Calculated properties

compound  symmetry  case  functional  remark  result
beta-Si3N4  P63/m, No. 176  Al_Si-O_i complex, charge +1, spin 1, about C1 symmetry, nucleus: N with 2 Si at 1.77 to 1.78 Å and 1 Al at 1.88 Å, with the most spin  PBEsol on HSE06 geometries  -  isotropic hyperfine parameter A_iso of ¹⁴N 5.47 MHz; ¹⁴N anisotropic hyperfine constant b (A∥ = a + 2b) 10.0 MHz; ¹⁴N nuclear quadrupole coupling constant 1.47 MHz; ∫(ρ↑ − ρ↓) dV over the atom's Voronoi cell 0.411 electrons
bixbyite In2O3  Ia-3  N on O's site next to interstitial F, charge -1, spin 1/2, about C1 symmetry, nucleus: N with 3 In at 2.13 to 2.19 Å, part of the defect and with the most spin  HSE  a lower, rearranged state exists  isotropic hyperfine parameter A_iso of ¹⁴N 23.4 MHz; ¹⁴N anisotropic hyperfine constant b (A∥ = a + 2b) 36.9 MHz; ¹⁴N nuclear quadrupole coupling constant 5.29 MHz; asymmetry of the EFG tensor 0.06; ∫(ρ↑ − ρ↓) dV over the atom's Voronoi cell 0.849 electrons; s-orbital spin population in the atom's PAW sphere 0.019 electrons
wurtzite AlN  P63mc, No. 186  Si_N center, charge +1, spin 1, about Cs symmetry, nucleus: N with 4 Al at 1.86 to 1.89 Å, 3.05 Å from the atom with the most spin  PBEsol on HSE06 geometries  -  isotropic hyperfine parameter A_iso of ¹⁴N 3.36 MHz; ¹⁴N anisotropic hyperfine constant b (A∥ = a + 2b) 1.36 MHz; ∫(ρ↑ − ρ↓) dV over the atom's Voronoi cell 0.052 electrons
wurtzite GaN  P63mc  Si on Ga's site next to a vacancy of Ga, charge -1, spin 1/2, about C1 symmetry, nucleus: N with 3 Ga at 1.92 to 1.93 Å, with the most spin  HSE  -  isotropic hyperfine parameter A_iso of ¹⁴N 37.4 MHz; ¹⁴N anisotropic hyperfine constant b (A∥ = a + 2b) 38.8 MHz; ¹⁴N nuclear quadrupole coupling constant 4.21 MHz; asymmetry of the EFG tensor 0.04; ∫(ρ↑ − ρ↓) dV over the atom's Voronoi cell 0.856 electrons; s-orbital spin population in the atom's PAW sphere 0.024 electrons
Si2N2O  Cmc21  N on O's site, charge +1, spin 1, about Cs symmetry, nucleus: N with 2 Si at 1.77 Å, part of the defect and with the most spin  r2SCAN on HSE06 geometries  HSE06, which gave the structure, may spread the hole too far; in a test radical the isotropic part was over 25% off the all-electron value  isotropic hyperfine parameter A_iso of ¹⁴N 40.2 MHz; ¹⁴N anisotropic hyperfine constant b (A∥ = a + 2b) -17.8 MHz